DFT (r2SCAN) run on LuTi2Ir2 (space group Fmmm) finished: volume = 19 A^3/atom
SevenNet-0 (machine-learned potential) run on PtNiCu3 (space group Imm2) finished: volume = 12 A^3/atom
rev-vdW-DF2 run on Pd10Sn2TeSe3 (space group Amm2) finished: volume = 19 A^3/atom
DFT (r2SCAN) run on Zr3Al2 (space group P42/mnm) finished: volume = 20 A^3/atom
DFT (PBEsol) run on NbGaF6 (space group P-1) finished: volume = 19 A^3/atom
DFT (PBEsol) run on Sc8Ni6InSn (space group P2/m) finished: volume = 17 A^3/atom
DFT (PBEsol) run on SrCa2Au3 (space group P4/mmm) finished: volume = 24 A^3/atom
DFT (r2SCAN) run on RhPtO2 (space group R-3m) finished: volume = 12 A^3/atom